First-principles data

At the PBEsol on HSE06 geometries level, Tc replacing Zr in baddeleyite (ZrO2) (charge -1, spin 1, about C1 symmetry, nucleus: Zr with 7 O at 2.05 to 2.27 Å, 3.18 Å from the atom with the most spin) (remark: hardly checked against measurements for such a metal; the isotropic part lacks core polarization) shows an axial hyperfine parameter b of ⁹¹Zr (defined by A∥ = a + 2b) of -0.52 MHz.

According to DD-PBE0 on HSE06 geometries, W on Hf's site next to interstitial H in HfZrO4 (Pc) (polar orthorhombic phase, Hf and Zr in alternate (001) planes, charge 0, spin 1/2, about C1 symmetry, nucleus: Zr with 7 O at 2.04 to 2.26 Å, 3.49 Å from the atom with the most spin) (remark: hardly checked against measurements for such a metal; the isotropic part lacks core polarization) has an axial hyperfine parameter b of ⁹¹Zr (defined by A∥ = a + 2b) of 0.40 MHz.